First-principles data

NaPrTiO4 in P4/nmm, (101) surface, ending in O over Pr by r²SCAN -> O surface-atom displacement along the outward normal, referenced to the slab center -0.07 Å
C20H12Cd3N14S6(001) surface in P-1, outermost layer S (out of NS), subsurface 2 H (out of H2N), C, 2 C, N (out of H2N), CN, H, N (out of NS) and Cd by r2SCAN+rVV10 -> S surface-atom displacement along the outward normal, referenced to the slab center -2.58 Å
Hf3GaN(010) surface in Cmcm, outermost layer a half layer of Ga, subsurface 2 Hf by r²SCAN -> Ga surface-atom displacement along the outward normal, referenced to the slab center -0.01 Å
beta-Ni2As2O7 in C2/m, (010) surface, ending in Ni over 2 O by r2SCAN+U -> Ni surface-atom displacement along the outward normal, referenced to the slab center -0.29 Å
Nb2O2F3(001) surface in C2/c, outermost layer F, subsurface O by r²SCAN -> F surface-atom displacement along the outward normal, referenced to the slab center 0.83 Å
Ti3AlC(110) surface in Pm-3m, outermost layer a half layer of Ti, subsurface TiAlC by r²SCAN -> Ti surface-atom displacement along the outward normal, referenced to the slab center -0.34 Å
Ba2SnSbSe5(100) surface in Cmc2_1, outermost layer a half layer of Ba2SnSbSe5, subsurface Ba2SnSbSe5 by r2SCAN+rVV10 -> Ba surface-atom displacement along the outward normal, referenced to the slab center -0.44 Å, Sb surface-atom displacement along the outward normal, referenced to the slab center -0.60 Å, Sn surface-atom displacement along the outward normal, referenced to the slab center 0.20 Å
YZr2N3(110) surface in I4/mmm, outermost layer YZr2N3, subsurface YZr2N3 by r²SCAN -> Zr surface-atom displacement along the outward normal, referenced to the slab center -0.20 Å, Y surface-atom displacement along the outward normal, referenced to the slab center 0.09 Å
iron monoaluminide(100) surface in P4/mmm, outermost layer a half layer of Fe, subsurface Al by r²SCAN -> Fe surface-atom displacement along the outward normal, referenced to the slab center 0.05 Å
CeOs2B2(111) surface in Fddd, outermost layer Ce, subsurface B by r²SCAN -> Ce surface-atom displacement along the outward normal, referenced to the slab center -0.03 Å
KLuS2 in R-3m, (10-14) surface, ending in S over KLu by r²SCAN -> S surface-atom displacement along the outward normal, referenced to the slab center 0.01 Å
Gd3ONSe2(100) surface in C2/m, outermost layer Se, subsurface Gd by r²SCAN -> Se surface-atom displacement along the outward normal, referenced to the slab center -0.16 Å
beta-SrCN2 in R-3m, (11-20) surface, ending in SrCN2 over SrCN2 by r²SCAN -> Sr surface-atom displacement along the outward normal, referenced to the slab center -0.17 Å, C surface-atom displacement along the outward normal, referenced to the slab center -0.12 Å, N surface-atom displacement along the outward normal, referenced to the slab center -0.13 Å
La3SnN2(011) surface in Pmmn, outermost layer Sn, subsurface La2N by r2SCAN+rVV10 -> Sn surface-atom displacement along the outward normal, referenced to the slab center -0.17 Å
MgSe2O5 in Pbcn, (010) surface, ending in Mg over 3 O, 2 Se, 2 O, 2 O, 2 Se, 3 O, Mg and Mg by r²SCAN -> Mg surface-atom displacement along the outward normal, referenced to the slab center -0.28 Å
ScSn2(101) surface in I4_1/amd, outermost layer Sc, subsurface Sn, Sn, Sc and Sn by r²SCAN -> Sc surface-atom displacement along the outward normal, referenced to the slab center -0.38 Å
CaLa5Te6 in C2/m, (10-1) surface, ending in CaLa5Te6 over CaLa5Te6 by r2SCAN+rVV10 -> Ca surface-atom displacement along the outward normal, referenced to the slab center -0.15 Å, La surface-atom displacement along the outward normal, referenced to the slab center -0.24 Å
tantalum tetratelluride(110) surface in P4/mcc, outermost layer Te, subsurface Te and Ta by r2SCAN+rVV10 -> Te surface-atom displacement along the outward normal, referenced to the slab center -0.12 Å
ZrPt(010) surface in Cmcm, outermost layer Zr, subsurface Pt by r²SCAN -> Zr surface-atom displacement along the outward normal, referenced to the slab center -0.11 Å
Cr5Se8 in C2/m, (11-1) surface, ending in Se over Se, Cr, Cr and 2 Se by r²SCAN -> Se surface-atom displacement along the outward normal, referenced to the slab center 0.05 Å
NiAu2F8(001) surface in P2_1/c, outermost layer F, subsurface F and Au by r2SCAN+U -> F surface-atom displacement along the outward normal, referenced to the slab center -0.76 Å
scheelite-type calcium tungsten oxide(101) surface, outermost layer O, subsurface O, W and O by r²SCAN -> O surface-atom displacement along the outward normal, referenced to the slab center -0.10 Å
Ca2CoRhSn4(010) surface in Amm2, outermost layer Ca2CoRhSn4, subsurface Ca2CoRhSn4 by r²SCAN -> Co surface-atom displacement along the outward normal, referenced to the slab center -0.11 Å, Sn surface-atom displacement along the outward normal, referenced to the slab center 0.15 Å, Ca surface-atom displacement along the outward normal, referenced to the slab center 0.05 Å, Rh surface-atom displacement along the outward normal, referenced to the slab center -0.15 Å
YAu(001) surface in Cmcm, outermost layer YAu, subsurface YAu by r²SCAN -> Y surface-atom displacement along the outward normal, referenced to the slab center -0.11 Å, Au surface-atom displacement along the outward normal, referenced to the slab center -0.08 Å